Computed values

Within DD-PBE0 on HSE06 geometries, a complex of Si incorporated on the Al sublattice and Si incorporated on the Al sublattice in corundum (Al2O3) (charge -1, spin 1/2, about C3 symmetry, nucleus: Al with 6 O at 1.89 to 1.97 Å, 2.85 Å from the atom with the most spin) (remark: this charge is never the stable one) is found to have a quadrupole coupling eQVzz/h of ²⁷Al of 1.19 MHz and a net spin on the atom (in its Voronoi cell) of 0.047 electrons.
Within PBEsol on HSE06 geometries, Ir incorporated on the Al sublattice in wurtzite AlN (charge -1, spin 3/2, about C3v symmetry, nucleus: Al with 4 N at 1.88 to 1.90 Å, 5.3 Å from the atom with the most spin, mean of 6 alike) is found to have a quadrupole coupling eQVzz/h of ²⁷Al of 1.79 MHz and a net spin on the atom (in its Voronoi cell) of 0.002 electrons.